DFT results

SnRu₄Sc₃ in Im-3m | DFT (PBEsol) | net magnetic moment: 0.00 μB per atom